Simulation summary

According to r2SCAN+rVV10, from the Fermi surface, tetragonal Hf9Os7Hg2Bi2 intermetallic (P4mm, no. 99) has a mean plasma frequency of 3.21 eV.
At the r2SCAN, from the Fermi surface level, Ta3AlC2 MAX phase shows a mean plasma frequency of 1.75 eV.
According to r2SCAN, from the Fermi surface, rhombohedral Dy2SiTe (R-3m, no. 166) has a mean plasma frequency of 1.96 eV.
According to r2SCAN, from the Fermi surface, hexagonal ZrRhSn intermetallic (P-62m, no. 189) has a mean plasma frequency of 2.68 eV.
At the r2SCAN, from the Fermi surface level, LiY4RhSi4 (P21/m) shows a mean plasma frequency of 1.39 eV.
At the r2SCAN, from the Fermi surface level, LiNi2O4 spinel shows a mean plasma frequency of 1.97 eV.
According to r2SCAN+rVV10, from the Fermi surface, Pt5Bi4Te2 (P-3m1) has a mean plasma frequency of 4.62 eV.
According to r2SCAN, from the Fermi surface, As (P2/m) has a mean plasma frequency of 0.62 eV.
At the r2SCAN, from the Fermi surface level, orthorhombic yttrium aluminum silicide Y2AlSi2 (Immm, no. 71) shows a mean plasma frequency of 4.01 eV.
At the r2SCAN+rVV10, from the Fermi surface level, Th2IrCl2 (P-3m1) shows a mean plasma frequency of 2.53 eV.
According to r2SCAN, from the Fermi surface, orthorhombic titanium ruthenium arsenide TiRuAs (Pnma, no. 62) has a mean plasma frequency of 2.60 eV.
According to r2SCAN, from the Fermi surface, cubic yttrium rhodium germanide Y4Rh7Ge6 (Im-3m, no. 229) has a mean plasma frequency of 2.83 eV.